DFT results

formula & system & theory & remark & result \\
\hline
InGaZnO$_4$ quenched into the amorphous state at 270 K ps⁻¹ & O atom (neighbours Ga at 1.80 Å (which has 4 O), Ga at 1.91 Å (5 O), In at 2.18 Å (5 O); 1.93 Å from the defect) at an O vacancy (charge +2; the missing O was bonded to 1 In, 2 Ga and 1 Zn; nearest metals Ga at 2.1 Å, In at 2.2 Å, Ga at 2.3 Å, Zn at 2.4 Å and Ga at 3.6 Å) & r2SCAN with half a core hole & such values missed their lab check; a learned potential made the glass & change in oxygen K-edge X-ray absorption onset energy from that of the same atom without the defect 0.02 eV; defect-induced shift of the same atom's O K-edge absorption centroid -0.86 eV \\
β-Si3N4(0001) with 6.0 F and 6.0 NH per nm² & etch step (*N)2SiF2 + HF(g) + NH3(g) → (*N)SiF3 + *NH + NH3(g) (HF breaking the Si-N back bond, with NH3 as the proton's relay; once the site has reacted with 1 HF; the site also has a dative bond to *NH2), 1.50 nm² cell & r2SCAN+rVV10 & one edge is a state of the slab's back & calculated thin-slab bandgap (before the etch step, surface states included) 4.57 eV; calculated thin-slab bandgap (transition state, surface states included) 4.55 eV \\